| Compound | Symmetry | Case | lab value | Method | Remark | Result |
|---|---|---|---|---|---|---|
| LiNbO3-type ZnTiO3 | R3c | temperature: 300, mass of: Ti, mass: 118.7 | - | Boltzmann equation in r²SCAN, with Ti's mass set to 118.7 | - | relative coherence contribution to the lattice thermal conductivity at 300 K (BTE, r2SCAN, one element's mass changed) 8.82 %; r2SCAN BTE 4ph share of heat-carrying phonon scattering at T = 300 K with mass substitution on one element 11.2 %; phonon mean free path at 50% cumulative lattice thermal conductivity at 300 K (BTE, r2SCAN, one element's mass changed) 35.6 nm; lattice thermal conductivity along the a axis at 300 K from the Boltzmann transport equation in r2SCAN with the atomic mass of one element changed 5.27 W/(m K); κ_l,b (300 K, BTE, r2SCAN, mass substitution on one element) 5.27 W/(m K); c-axis lattice thermal conductivity at 300 K from the Boltzmann transport equation in r2SCAN with the atomic mass of one element altered 5.99 W/(m K) |
| monoclinic Y₂IrO₆ (102̄) | P2₁/c, No. 14 | - | - | DFT-r2SCAN | - | surface energy σ 0.75 J/m2 |
| monoclinic ordered CuAlSe₀.₅S₁.₅ | C2, No. 5 | - | - | DFT-r2SCAN | - | net magnetic moment μ 0.00 μ_B/atom |
| IrWO6 | P21/c | - | - | DFT-r2SCAN | - | crystallographic density D_x 7.66 g/cm3; signed distance to the hull of all other phases (positive above) 113 meV atom⁻¹; cohesive energy per atom 5.42 eV per atom; DOS at the Fermi level 0.15 per eV per atom |
| α-Bi₂O₂(SeO₃) | Aem2, No. 39 | gap: HSE06, wavelength: 589, thickness: 500 | - | HSE06 (with r²SCAN's spin-orbit coupling added) | - | calculated SOC-corrected band gap 3.72 eV; calculated difference between the minimum direct and fundamental band gaps including spin–orbit coupling 0.10 eV |
| tetragonal Pb₃Sn (210) | P4̄m2, No. 115 | - | - | DFT-r2SCAN | - | surface energy σ 0.44 J/m2 |
| orthorhombic Gd₂Co₃Ga₉ | Cmcm, No. 63 | - | - | r²SCAN+DMFT at 600 K with a fixed double counting | with mostly assumed scattering | κ_e(600 K) from paramagnetic DMFT 17.8 W/(m K) |
| Ti3InB | Pm-3m | - | - | DFT-r2SCAN | - | formation energy from the elements -0.47 eV per atom |
| tetragonal ZnGa₂S₄ | P4̄2m, No. 111 | - | ZnGa2S4 (phase not stated): density 3.8 g/cm³ (defect chalcopyrite structure uncertain) | DFT-r2SCAN | - | crystallographic density D_x 3.81 g/cm3; signed distance to the hull of all other phases (positive above) 9 meV atom⁻¹; cohesive energy per atom 3.59 eV per atom |
| LiCdBO3 | P-1 | - | - | r²SCANh | - | net magnetic moment μ 0.00 μ_B/atom |
| 1T-PdTe₂ | - | - | density 8.29 g/cm³ (CdI2 type, polycrystal) | optB86b-vdW | - | crystallographic density D_x 8.12 g/cm3; signed distance to the hull of all other phases (positive above) -47 meV atom⁻¹; DOS at the Fermi level 0.50 per eV per atom |
| rhombohedral ZnGeBiAs | R3m, No. 160 | - | - | r²SCAN+rVV10, with independent particles | - | extinction coefficient κ of the film at a wavelength of 193 nm 2.18; optical constant n of the film at a wavelength of 193 nm 1.03 |
| tetragonal LiMnVF₆ | P4₂nm, No. 102 | - | LiMnVF6 (trigonal, LiMnGaF6 type, P321): density 3.705 g/cm³ (X-ray density) | DFT-HSE06 | - | calculated direct gap E_g^dir 3.69 eV; crystallographic density D_x 3.56 g/cm3; signed distance to the hull of all other phases (positive above) -5 meV atom⁻¹ |
| monoclinic MgB₂O₄ | C2/c, No. 15 | - | - | r²SCAN+rVV10 | - | total (electronic + ionic) dielectric constant 7.8 |
| orthorhombic Sr₃Sn₂O₇ | Cmcm, No. 63 | - | - | HSE06, with a core hole | - | HSE06 range of O 1s core-level binding energies over all sites 0.65 eV |
| orthorhombic Mn₂CuAl₃ | Cmmm, No. 65 | - | - | DFT-r2SCAN | the magnetic order is undecided | maximum atomic magnetic moment μ_max 3.09 Bohr magnetons; μ_0M 0.00 T; abs(P(E_F)) 0.00 %; E(lowest non-FM order) − E(FM) -2 meV per magnetic atom |